DFT results

Calculations on the barium cobalt chromium oxide Ba₄Co₂Cr₂O₉ (Fmm2, #42) with PBE+U yield an E_f of -2.42 eV per atom.
Calculations on an atomically thin sheet of ZrNbSe₂Te₂ with DFT (LDA) (remark: doubtful) yield a vacuum work function of 4.79 eV.
With PET-OMat-S (machine-learned potential), we obtain for the niobium molybdenum nitride NbMoN₂ (P3̄m1, #164) a volume of 10.6 Å³ per atom.
With PBE+SOC, we obtain for VW3 (Cmmm) (-1% biaxial strain in the (001) plane) a calculated band gap of 0.00 eV.
Calculations on the gallium bismuth bromide Ga₂BiBr (R3m, #160) with rev-vdW-DF2 yield a calculated density of 5.317 g cm⁻³, a mean NN distance of 2.673 Å, an a-axis lattice constant of 4.468 Å, a lattice parameter c of 23.21 Å and an average of the 3 shortest interatomic distances from the Bi site of 2.715 Å.
With rev-vdW-DF2, we obtain for the platinum palladium silicide PtPdSi₂ (Pmc2₁, #26) (+1% [001] uniaxial strain) a mean density of states in a window of roughly ±0.2 eV centred on EF of 0.247 states/eV per atom, an E_strained − E_unstrained of 0.850 meV/atom and a uniaxial stress σ (positive in tension) of 1.769 GPa.
With PET-OMat-S (machine-learned potential), we obtain for intermetallic Nb₃Co₈Al (R3m, #160) an E_f of -0.20 eV per atom.
With DFT-PBEsol, we obtain for Ru5Si3 (Pbam) (+1.6% biaxial strain in the (001) plane, other dimensions held) a mean NN distance of 2.437 Å, a shortest bond length from Si to its first coordination sphere of 2.397 Å and a maximum first-shell Si–neighbour separation r_max of 3.149 Å.
Calculations on the potassium scandium tin oxide KScSn₂O₆ (P4/mmm, #123) with CHGNet 0.3.0 (machine-learned potential) yield a Voigt–Reuss–Hill shear modulus of 33.79 GPa, a Young's modulus E in the Hill approximation of 94.78 GPa, an elastic stiffness coefficient c11 of 312.9 GPa, an elastic stiffness coefficient c12 of 79.59 GPa, an elastic stiffness coefficient c13 of 90.83 GPa and an elastic stiffness coefficient c33 of 311.6 GPa.
Calculations on SnGe₄Si (P2₁, #4) with DFT-PBE (remark: doubtful: it includes the strain energy of another functional's geometry) yield an E_f of 0.05 eV per atom.
With DFT-PBEsol, we obtain for SrBiNO₂ (I4/mcm, #140) (remark: doubtful) a mean density of states in a window of roughly ±0.2 eV centred on EF of 0.378 states/eV per atom.
Calculations on HfMoCAs (P3m1) with DFT-r2SCAN (remark: doubtful: it includes the strain energy of another functional's geometry) yield an E_f of -0.37 eV per atom.
With BLYP, we obtain for the cobalt nickel cadmium nitride Co₃Ni₃Cd₂N₂ (P4̄m2, #115) (remark: doubtful: it includes the strain energy of another functional's geometry) an E_f of 0.03 eV per atom.
With DFT-r2SCAN, we obtain for the lutetium silver iron oxide LuAg₂FeO₄ (C2/m, #12) an average electron effective mass of 1.31 m0.
Calculations on the tungsten molybdenum oxide W₂MoO₉ (P3̄m1, #164) (-0.8% [0001] uniaxial strain) with DFT-PBEsol (remark: doubtful: the gap is so narrow that the bands may be inverted) yield an average electron effective mass of 0.22 m0.
Calculations on an atomically thin sheet of Sb₂SeTe₂ (both in-plane lattice constants changed by +1.6%) with DFT (LDA) (remark: doubtful) yield an ionisation energy of 5.19 eV.